First-principles data

With SevenNet-l3i5 (machine-learned potential), we obtain for Ga6AlP2As5 in Cm, #8 a formation energy per atom of -0.39 eV per atom. Calculations on Co2NiSn2S2 (cobalt nickel tin sulfide) in C2/m, #12 with PBEsol yield a formation energy per atom of -0.44 eV per atom. With PBE, we obtain for SnS2 (tin sulfide) in P42/mnm, #136 (remark: doubtful: it includes the strain energy of another functional's geometry) a formation energy per atom of -0.21 eV per atom. As measured, SnS2 (P-3m1) has a formation enthalpy of -40 kcal/mol (298 K). Calculations on InAlN2 (indium aluminum nitride) in R-3m, #166 with LDA yield a formation energy per atom of -0.69 eV per atom. With PET-OMAD-S (machine-learned potential), we obtain for Na2Au2TeSe in Amm2 (remark: doubtful) a formation energy per atom of -0.46 eV per atom. With r2SCAN, we obtain for Re3Mn3In2C2 in Pmmm (remark: not the ground state; doubtful) a formation energy per atom of 0.11 eV per atom. With r2SCAN, we obtain for Cu4GaTaO8 in I-4m2 a formation energy per atom of -1.47 eV per atom. With PET-OMat-S (machine-learned potential), we obtain for Cu2GaVSe4 (copper gallium vanadium selenide) in I-4, #82 a formation energy per atom of -0.40 eV per atom. Calculations on Si4C3Ge in P3m1, #156 with PBE (remark: doubtful: it includes the strain energy of another functional's geometry) yield a formation energy per atom of 0.05 eV per atom. With PBE, we obtain for Ga2Al5As7 (gallium aluminum arsenide) in C2, #5 (C2 order with 52% unlike pairs) (remark: doubtful: it includes the strain energy of another functional's geometry) a formation energy per atom of -0.46 eV per atom. With r2SCAN, we obtain for Cd2HfZrO6 in Fm-3m a formation energy per atom of -2.41 eV per atom. With PBE, we obtain for InScNAs in P3m1, #156 a formation energy per atom of -0.57 eV per atom.